Calculated properties

hydroxylated monoclinic HfO2(001) surface (7.6 bridging OH/nm²), surface O atom (bonded to 2 Hf, and to Hf of the adsorbate; 0.2 Å below the adsorbate-free surface's top heavy atom) beside the adsorbed product of the step O-H* + HfCl4 → O-HfCl3* + HCl, adsorbed at a surface density of 0.95 × 10¹⁴ per cm² by PBEsol ΔSCF on r2SCAN+rVV10 geometries (remark: its lab check passed, but had no case like this; the product may have lower forms) -> O 1s XPS binding energy referred to the vacuum level of the surface before adsorption and calibrated to a single measured peak 535.57 eV, O 1s binding energy shift relative to the substrate peak 0.16 eV
amorphous SiO2 after drying, with 1.4 free OH/nm² and exposed, strained Si centers, surface O atom (bonded to Si, and to Ga of the adsorbate; 0.8 Å below the adsorbate-free surface's top heavy atom) beside reacted GaEt3 (split into C4H10Ga (on O) and C2H5 (on Si)), adsorbed at a surface density of 0.69 × 10¹⁴ per cm² by r2SCAN ΔSCF on r2SCAN+rVV10 geometries (remark: its lab check passed, but had no case like this; one small patch, and a learned potential made the glass; the surface is metastable, as it has a lower form; other products may be lower) -> O 1s XPS binding energy referred to the vacuum level of the surface before adsorption and calibrated to a single measured peak 536.45 eV, O 1s binding energy shift relative to the substrate peak -1.71 eV, ΔBE_initial(O 1s) vs. substrate peak -1.15 eV, O 1s XPS shift due to final-state effects, measured from the substrate's own peak -0.56 eV
a-Al2O3 with OH coverage of 7.2 nm⁻², surface O atom (bonded to Al, and to N of the adsorbate; 0.6 Å below the adsorbate-free surface's top heavy atom) beside reacted NH (turned into NH2 (with H from the slab, on O)), adsorbed at a surface density of 0.90 × 10¹⁴ per cm² by PBEsol ΔSCF on r2SCAN+rVV10 geometries (remark: one small patch, and a learned potential made the glass; the surface is metastable, as it has a lower form; other products may be lower) -> O 1s XPS binding energy referred to the vacuum level of the surface before adsorption and calibrated to a single measured peak 537.01 eV, O 1s binding energy shift relative to the substrate peak 0.96 eV
a-InGaZnO4 with OH coverage of 6.9 nm⁻², surface O atom (bonded to H and Zn, and to Al of the adsorbate; donating an H bond to O; 1.3 Å below the adsorbate-free surface's top heavy atom) beside reacted AlMe3 (split into C2H6Al (on O) and CH3 (on Ga)), adsorbed at a surface density of 0.86 × 10¹⁴ per cm² by r2SCAN ΔSCF on r2SCAN+rVV10 geometries (remark: its lab check passed, but had no case like this; one small patch, and a learned potential made the glass; the surface is metastable, as it has a lower form; other products may be lower) -> O 1s XPS binding energy referred to the vacuum level of the surface before adsorption and calibrated to a single measured peak 535.83 eV, O 1s binding energy shift relative to the substrate peak 1.28 eV, ΔBE_initial(O 1s) vs. substrate peak -0.02 eV, O 1s XPS shift due to final-state effects, measured from the substrate's own peak 1.30 eV